compound & symmetry & case & functional & result & observed \\
\hline
W4Ru3Al & Pmmm & - & MACE-MPA-0 (machine-learned potential) & atomic volume 15.1 Å3/atom & - \\
ScAuTe2 & R-3m & - & MACE-MPA-0 (machine-learned potential) & atomic volume 26.8 Å3/atom & - \\
NiCu$_{2}$Mn$_{2}$O$_{6}$ & R3 & - & TM & magnetic moment per atom 0.18 Bohr magnetons per atom & - \\
TaNbV2Se6 & R3 & - & hybrid DFT (HSE06) & magnetic moment per atom 0.40 Bohr magnetons per atom & - \\
CuMoO$_{4}$ & Cmcm & - & PBEsol+SOC & magnetic moment per atom 0.17 Bohr magnetons per atom & - \\
SbAs$_{3}$Te$_{6}$ & P2$_{1}$/m & +3.6% biaxial strain parallel to (001), zero out-of-plane strain & hybrid DFT (HSE06) & mean distance to the closest neighbouring atom 2.716 Å; shortest Te nearest-neighbour distance 2.590 Å; distance from tellurium to the furthest atom in its first coordination sphere 3.649 Å & - \\
Y$_{2}$TiCu$_{6}$ & P6/mmm & - & DFT (r2SCAN) & density ρ 6.796 g cm⁻³; mean distance to the closest neighbouring atom 2.548 Å; unit-cell parameter a 7.256 Å; c 3.252 Å; ⟨d⟩ from the Ti site to its 12 NNs 2.869 Å & - \\
β-Cr$_{2}$N & - & - & DFT (r2SCAN) & unit-cell parameter a 4.741 Å; c 4.378 Å; density ρ 6.898 g cm⁻³; mean distance to the closest neighbouring atom 1.907 Å; minimum Cr–neighbor distance d$_{min}$ 1.901 Å & a = 4.759, c = 4.438 Å (hexagonal close-packed, N superlattice, Cr-rich end of homogeneity range), density 6.51 g/cm³ (hexagonal, theoretical) \\